Calculated properties

r2SCAN+rVV10 gives the reaction BH3(g) → BH2* + H* (dissociative adsorption) at the two atoms of one dimer (bare Si and bare Si) on clean Si(001)-2×1, strained by +1.5% in its plane (2.44 nm² cell) (remark: not checked against measurements) a ΔE_ads before reaction (negative if bound) of -2.23 eV and a product energy referenced to the separated reactants of -2.19 eV. RPBE//r2SCAN+rVV10 gives the reaction O-SiMe3* + OH → O-SiMe2(OH)* + Me (ligand's substitution by a radical; following O-H* + SiMe3(NMe2) → O-SiMe3* + HNMe2; the grafted Si is bonded to one O of the surface) on α-cristobalite SiO2(101) with 4.9 Q3 silanols (single Si-OH) per nm² (1.63 nm² cell) (remark: not checked against measurements) a ΔE_ads before reaction (negative if bound) of 0.16 eV and an energy of reaction from isolated reactants to isolated products, at the best site identified of -1.94 eV.